Computed values

Formula, Space group, System, Theory, Remark, Surface energy γ [J/m²]
zirconium tungsten nitride ZrWN2, P-6m2, "(11-20) surface, slab thickness = 5.5 Å", GGA-PBE, doubtful: it includes the strain energy of another functional's geometry, 0.83
InBP2(11-20) slab, R3m, slab thickness = 3.6 Å, GGA-PBEsol, -, 0.26